DFT results

| Formula | Space group | Theory | Remark | ω_max(Γ) [1/cm] |
|---|---|---|---|---|
| Au5Ag2 | C2/c, No. 15 | EAM (force field) | without LO-TO splitting | 153 |
| Mn2PtNi9 | P-3m1, No. 164 | DFT-PBEsol | without LO-TO splitting | 292 |